First-principles data

Crystal  System  Method  Remark  Correlation energy U including structural relaxation [eV]
O2 interstitial in melt-quenched amorphous InGaZnO4 (quench rate: 3 K/ps)  at a site next to a void, relaxing in charge state 0 to triplet O2 with one O–In bond of 2.58 Å and the other O not bonded to any metal  r²SCAN  a learned potential made the glass; not checked against measurements, and a related check on crystals missed; one site in one model  0.26